[r2SCAN] Mg5FeRh6 in Immm: number of 3d electrons per iron atom in filled states = 6.3, EF-referenced center of mass of the occupied Fe 3d partial DOS = -3.78 eV, number of 4d electrons per rhodium atom in filled states = 8.8, EF-referenced center of mass of the occupied Rh 4d partial DOS = -2.01 eV
[r2SCAN] Ca2MgGa3 in Cm, No. 8: unscreened Drude plasma frequency ħω_p = 3.63 eV, lowest principal unscreened plasma frequency = 2.59 eV, energy of the lowest plasmon mode = 12.36 eV, total solar absorptance of an opaque surface = 43 %, daylight transmittance of a 10 nm film = 16 %, hyperbolic bandwidth = 0.00 eV
[r2SCAN] TaV5Pt2 in P-4m2, No. 115: formation energy = -0.48 eV/atom
[r2SCAN+rVV10] La6P3SeS2 in C2/m: volume-specific absorption cross-section σ_abs/V of a small sphere in H₂O (400–700 nm) = 8.5 μm²/μm³, volume-specific absorption cross-section σ_abs/V of a small sphere in H₂O (700–1350 nm) = 26 μm²/μm³
[r2SCAN] BaPtGa4 in Pmma: mean Bader charge on barium atoms = 1.22 e, mean Bader charge on platinum atoms = -1.43 e, mean Bader charge on gallium atoms = 0.05 e
[r2SCAN+rVV10] KNdSiSe4 in P21: nearest-neighbour bond length d(Si–Se) = 2.24 Å, nearest-neighbour bond length d(Nd–Se) = 2.98 Å, nearest-neighbour bond length d(K–Se) = 3.32 Å
[HSE06] Cs3RbCr2Br9 in P-3m1: theoretical E_gap = 0.45 eV
[r2SCAN] ScHf5N6 in C2/m, No. 12: resistivity–mean free path product along the worst axis = 10.0 ×10⁻¹⁶ Ω m²